Calculated properties

crystal, case, functional, remark, result
single adatom of Bi on a one-layer-thick MoSe2 sheet, "adsorption only, no surface reaction", rev-vdW-DF2, the same calculation in r2SCAN+rVV10 missed its lab check, energy required to remove the adatom from the surface to vacuum as a free atom 0.41 eV
rock salt Zn0.67Mg0.33O with Ce on 4.17% of the cation sites and compensating vacancies on 4.17% of the cation sites, "stress-free, one quasi-random Zn28Mg16Ce2O48 cell", LDA, the same calculation in r2SCAN+rVV10 missed its lab check, energy relative to the wurtzite phase 2.4 meV per formula unit